First-principles data

We ran HSE06 on VCu5Al2 in Pmmm and found that its density of states within about 0.4 eV of the Fermi energy is 0.164 states/eV per atom and its highest spin magnetic moment among all atomic sites is 2.352 μB. When a (0 1 0)-oriented Y6C2PS3 surface in C2/m, #12 (5.6 Å thick layer) is calculated with r2SCAN, the density of states within about 0.2 eV of the Fermi energy is 0.271 states/eV per atom.